Calculated properties

| compound | space group | functional | resistivity at 300 K [μΩ cm] |
|---|---|---|---|
| dihafnium selenide | P63/mmc, no. 194 | r2SCAN | 62.7 |
| NbMoAl | Imma | r2SCAN | 50.4 |
| SrAuGa3 | I4mm | PBEsol | 15.1 |
| CoRuSc2 | Fm-3m, no. 225 | PBEsol | 4.8 |
| C2NbTi | Pmmn, no. 59 | r2SCAN | 21.4 |
| V2Ga | I4/mmm | PBEsol | 28.1 |
| Zr4C3N | Pm-3m | PBEsol | 16.9 |
| AgAl2BaSi | I4mm, no. 107 | PBEsol | 24.5 |